DFT results

bare NiO(100), reaction Ni(Me2amd)* + H(Me2amd)(g) → Ni(Me2amd)2* + H* (on O) (Me2amd = N,N'-dimethylacetamidinate) at a top Ni atom (originally bonded to 5 O), 1.38 nm² cell by HSE06-D3(BJ)//r²SCAN+rVV10 (remark: not checked against measurements; crowded by its periodic images) => reaction energy of the ligand's uptake -0.80 eV
amorphous-phase AlOF, reaction Al* + F* + H(Me2amd)(g) → Al(Me2amd)* + HF(g) (Me2amd = N,N'-dimethylacetamidinate) at a top Al atom (originally bonded to 4 F and 2 O), in a rebuilt form of the surface, 1.39 nm² cell by r²SCAN+rVV10 (remark: not checked against measurements; one site of one small amorphous model) => reaction energy of the ligand's uptake -0.38 eV
amorphous-phase AlF$_3$, reaction Al(acac)* + F* + Hacac(g) → Al(acac)2* + HF(g) at a top Al atom (originally bonded to 5 F), 1.39 nm² cell by RPBE//r²SCAN+rVV10 (remark: not checked against measurements; crowded by its periodic images; one site of one small amorphous model) => reaction energy of the ligand's uptake 0.63 eV
(0001) surface of fluorinated α-Al$_2$O$_3$, 15.3 F atoms/nm², reaction Al(NMe2)2* + F* + HNMe2(g) → Al(NMe2)3* + HF(g) at a top Al atom (originally bonded to 3 O and 3 F), 1.37 nm² cell by HSE06-D3(BJ)//r²SCAN+rVV10 (remark: not checked against measurements; a state may be metastable; the last uptake includes an O atom's return to its site) => reaction energy of the ligand's uptake 1.94 eV